Calculated properties

## wet-chemical oxidation of the germanium–silicon bond in Ge(OH)3–SiH3 (SiGe cluster model) by aqueous peracetic acid, stepwise oxidation mechanism, 3 additional explicit waters, etchant concentration 1 mol/L
ωB97M-V/C-PCM//B3LYP-D4 results
remark: this method missed its lab check; the change with temperature is unreliable; ωB97M-V's barriers for Ge and SiGe are far above those from measured etch rates
log10 of the Eyring rate constant per bond (s⁻¹) at 80 °C and 1 M etchant: 0.4

## amorphous indium gallium zinc oxide with an atomic ratio of In:Ga:Zn = 3:1:1, O atom (bonded to 2 In and 2 Ga at 1.86 to 2.20 Å), pristine, quenched model 5
r2SCAN with semicore states results
remark: such values missed their lab check; a learned potential made the glass; the sign means little, as η is near 1
C_Q(¹⁷O): -1.76 MHz

## heterostructure of Al2O3 on 4H-SiC with (0001) substrate orientation, O atom (bonded to 4 Al at 1.88 to 2.02 Å; 4.5 Å from the defect's centre; 2.8 Å into the amorphous Al2O3 from the interface at the Si face (0001) of 4H-SiC) at interstitial H (charge +1; 1.2 Å into the amorphous Al2O3 from the interface at the Si face (0001) of 4H-SiC) in a stack
r2SCAN ΔSCF on HSE06 geometries results
remark: atoms' shifts narrowly missed their lab check; one small model of the interface
O 1s core-electron binding energy shift (ΔCEBE), zeroed at the interior average of the amorphous Al2O3 film without the defect: 0.10 eV

## α-cristobalite SiO2(101) surface with 4.9 single silanol groups per nm², band of the Si-O stretch of OH bonded to Hf and Si (one mode per cell) at the reacting site after the step O-H* + Hf(OMe)4 → O-Hf(OMe)3* + MeOH, cell area 1.6 nm²
rev-vdW-DF2 results
remark: not checked against measurements; the product may have lower forms
IR intensity per cell with the field normal to the surface: 45 km/mol

## greenockite (CdS), interstitial potassium atom, K chemical potential of 0 eV relative to its elemental reference
r2SCAN+rVV10 with HSE06 band edges results
remark: a lower state may be missing; not checked against measurements
defect formation energy at the valence band maximum (q = +1): -1.95 eV
defect formation enthalpy with the Fermi energy at midgap: -0.83 eV

## surface reaction SiF* + H* → HF* + Si* on the Co/Si-terminated CoSi2(110) surface
RPBE//rev-vdW-DF2 results
E_a relative to separately adsorbed reactants: 2.31 eV

## gas-phase proton-transfer reaction Ta(NH2)F4 + NH3 → Ta(NH2)2F3 + HF
collision-limit rate theory on PW6B95-D3(BJ)//ωB97X-D3(BJ) results
remark: the same calculation in ωB97M-V missed its lab check on rates; no saddle was found, and the real rate may be far lower
log10 k_∞ at 100 °C (upper limit, k_∞ in cm³ molecule⁻¹ s⁻¹): -20.1
log10 k_∞ at 200 °C (upper limit, k_∞ in cm³ molecule⁻¹ s⁻¹): -17.8
log10 k_∞ at 300 °C (upper limit, k_∞ in cm³ molecule⁻¹ s⁻¹): -16.3
log10 k_∞ at 400 °C (upper limit, k_∞ in cm³ molecule⁻¹ s⁻¹): -15.1

## amorphous In-Zn-O with In:Zn = 5:1, In atom (bonded to 6 O; 3.83 Å from the defect) at interstitial H (charge -1; as H on metal; nearest metals In at 1.9 Å, In at 2.0 Å, Zn at 2.7 Å, In at 3.2 Å and In at 3.4 Å)
LAK on r2SCAN geometries results
remark: such values missed their lab check, which had only other elements; a learned potential made the glass; usually not the lowest form at this charge; the sign means little, as η is near 1
¹¹⁵In NMR quadrupolar coupling parameter C_Q: -74 MHz

## bare RuO2(110), ordered monolayer of the carboxylic acid C9H18O2 (R-COOH → RCOO* + H*, R = octyl, H* on a surface anion), 2.55 molecules per nm², 1 per cell
rev-vdW-DF2 results
remark: this kind of calculation missed its lab check; r2SCAN+rVV10's magnetism here may be an artefact; such tilts were far too large; without spin, though the layer may be magnetic
tail-group tilt (from surface normal): 65 deg

## chlorine interstitial defect in a-In-Ga-O, In/Ga = 1/2, for E_F at the CB minimum and ½Cl2 as the reservoir, at the position where Cl settles at charge -1 as chloride, with bond distances to In of 2.56, 2.56 and 2.73 Å
DFT (r2SCAN) results
remark: a learned potential made the glass; not checked against measurements; one site in one model; includes a lasting rearrangement of the glass
energy required to form the defect in charge state -1: -0.58 eV

## amorphous Ga-Zn-O with Ga:Zn = 5:1, Zn atom (bonded to 4 O and 1 H; to 4 O without the defect; 1.72 Å from the defect) at an O vacancy with one H 2.4 Å away (charge -1; as H on metal; the missing O was bonded to 3 Ga; the metals nearest to the vacant site are Ga at 1.5 Å, Ga at 1.7 Å, Ga at 2.1 Å, Ga at 3.1 Å and Zn at 3.4 Å)
HSE06 on r2SCAN geometries results
remark: such values missed their lab check; a learned potential made the glass; metals trap two of the electrons
⁶⁷Zn quadrupolar coupling constant C_Q: 17.6 MHz

## amorphous In-Zn oxide (In:Zn = 1:2), In atom (bonded to 5 O at 2.08 to 2.25 Å), defect-free, quenched sample 5
r2SCAN with semicore states results
remark: such values missed their lab check, which had only other elements; a learned potential made the glass
¹¹⁵In NMR quadrupolar coupling parameter C_Q: 281 MHz

## Al1 N1, boron–calcium complex (B_Al–Ca_Al), lowest-energy configuration for each charge state
hybrid DFT (HSE06) results
remark: not checked against measurements
ΔE_f (q = 0) at a hydrostatic volume change ΔV/V_0 = -1.5%: 165 meV
ΔE_f (q = 0) at a hydrostatic volume change ΔV/V_0 = +1.5%: -167 meV
ΔE_form (-2% biaxial strain, (001) plane, q = 0): 414 meV
ΔE_form (+2% biaxial strain, (001) plane, q = 0): -506 meV
formation energy at -1% strain under [100] uniaxial stress relative to the unstrained crystal, charge state 0, energetically most favourable orientation: -7 meV
formation energy at +1% strain under [100] uniaxial stress relative to the unstrained crystal, charge state 0, energetically most favourable orientation: -133 meV

## ferroelectric SrBi2Ta2O9, gold atom occupying a bismuth lattice site
DFT (r2SCAN) results
remark: the spin is unsure
no. of unpaired electrons for defect charge +3: 1
no. of unpaired electrons for defect charge 0: 0.0
no. of unpaired electrons for defect charge -2: 0.0
Au local moment for q = +3 (PAW sphere): 0.05 μB

## interstitial H near the interface of SiO2 on Si0.75Ge0.25(110) strained to Si, 9.4 Å into Si0.75Ge0.25 from interface 2, bonded to 1 Ge + 1 Si at charge +1 and to 1 Si at charge -1
HISS results
remark: one site in one model; includes a wider rearrangement of the stack; its depth differs with its charge; the same calculation in HSE06 missed its lab check
Hubbard U of the defect level, U_eff, with q = 0 as the middle charge state: -0.36 eV

## α-In2Se3-type monolayer AlInTe3 (Te-Al-Te-In-Te, bottom to top), reversed state with the fourfold cation uppermost, in-plane lattice held at the polar value, polar state having the fourfold cation beneath
r2SCAN+rVV10 results
remark: not checked against measurements
top of the valence band at 0.36 of the distance from Γ to M referred to the vacuum level above: -4.894 eV
conduction band minimum (CBM) relative to the top-side vacuum level, at 0.95 of the way from Γ to M: -3.589 eV

## S vacancy plus F close to the interface between amorphous HfO2 and a WS2 monolayer, d = 1.5 Å from interface 1 into ML WS2
r2SCAN+rVV10 results
remark: one site in one model; the same calculation in HSE06 missed its lab check
E(+1/0) − E_v, 1L-WS2: 1.06 eV

## bare m-HfO2(-111) surface, surface Hf atom (bonded to 6 O and H; 1.4 Å below the adsorbate-free surface's top heavy atom) beside intact adsorbed SiHMe3, θ = 0.76 nm⁻²
r2SCAN+rVV10 results
min. Hf-O bond distance: 2.05 Å
d_max(Hf–O): 2.17 Å
hafnium–hydrogen bond length: 2.16 Å

## gaseous SiCl2(OSiH3), name: dichloro(siloxo)silicon
binary-encounter-Bethe (BEB) theory on G0W0 levels//ωB97X-D3(BJ) results
remark: not checked against measurements
electron energy at the peak of the ionisation cross section: 70 eV

## adsorbate-free Ta(110) surface, ordered monolayer of the sulfonic acid C8H18O3S (R-SO3H → RSO3* + ½ H2, R = octyl), coverage 4.35 molecules nm⁻², 1 per surface cell
rev-vdW-DF2 results
remark: this kind of calculation missed its lab check; such changes were mostly too negative; its size may be too small, as electrons can leak through the layer
work function change upon coating: -3.45 eV

## clean (100) surface of germanium with p(2×2) ordering of buckled dimers, surface Ge atom (bonded to 3 Ge, and to O of the adsorbate; 0.6 Å below the adsorbate-free surface's top heavy atom; one of 2 alike) beside intact adsorbed O3, θ = 0.78 nm⁻²
PBEsol ΔSCF on r2SCAN+rVV10 geometries results
remark: a 3p hole stands in for the 3d one; at best metastable, as a reacted form is lower
E_B(Ge 3d5/2) (adsorbate-free surface E_vac = 0, calibrated to one experimental line): 34.00 eV
Ge 3d5/2 core-level shift with respect to the substrate line: 0.18 eV

## (2×1)-reconstructed Si(100) surface with one Si–OH and one Si–H per dimer, all Si–OH on the same side of the row, surface Si atom (bonded to 3 Si, and to Si of the adsorbate; 1.5 Å below the adsorbate-free surface's top heavy atom) beside reacted SiH2 (turned into H3OSi (with OH from the slab, on Si)), θ = 0.85 nm⁻²
r2SCAN+rVV10 results
remark: the surface is metastable, as it has a lower form; other products may be lower
shortest Si–Si bond length: 2.36 Å
d_max(Si–Si): 2.41 Å
Si–Si_ads bond length: 2.34 Å

## bare anatase TiO2(101) surface, etch step NF3(g) → F (on 1 Ti) + F (on 2 Ti) + NF (on 1 O), which frees NOF, with the surface's Ti-O and Ti-O parted (NF3 breaking its N-F bond), 1.16 nm² surface cell
rev-vdW-DF2//r2SCAN+rVV10 results
remark: not checked against measurements
energy barrier from the adsorbed state: 0.53 eV
apparent activation barrier relative to the separated reactants: 0.24 eV
activation energy of the reverse reaction: 3.92 eV
overall barrier (largest rise from any state to a later one): 0.53 eV

## HfZrO4 in Pc, Ga on Hf's site next to Ta on Hf's site, polar orthorhombic phase, Hf and Zr in alternate (001) planes, charge +1, spin 1/2, about C1 symmetry, nucleus: O with 1 Ga at 2.02 Å, 1 Zr at 2.35 Å and 1 Hf at 2.37 Å, with the most spin
DD-PBE0 on HSE06 geometries results
remark: a lower, rearranged state exists
¹⁷O isotropic hyperfine coupling constant: -44.3 MHz
anisotropic ¹⁷O hyperfine coupling constant b (A∥ = a + 2b): -118 MHz
¹⁷O C_Q: -12.5 MHz
∫(ρ↑ − ρ↓) dV over the atom's Voronoi cell: 0.785 electrons